Computed values

pre-reaction complex of the gas-phase protolysis AlCl₃ + CH₃CH(CH₃)OH → Al(CH₃CH(CH₃)O)Cl₂ + HCl, singlet; ωB97M-V//ωB97X-D3(BJ) (remark: not checked against measurements); 298 K enthalpy referenced to the isolated reactants: -143.7 kJ mol⁻¹